* gaseous RuClBr3, name: tribromochlororuthenium: CCSD(T)//ωB97X-D3(BJ) (remark: not checked against measurements) vertical IP 9.08 eV, IE_ad 9.12 eV, electron affinity (vertical) 2.97 eV
* gaseous HfCp(NMe2)2, name: (cyclopentadienyl)bis(dimethylamido)hafnium: ωB97M-V//ωB97X-D3(BJ) (remark: not checked against measurements) vertical IP 5.42 eV, IE_ad 5.22 eV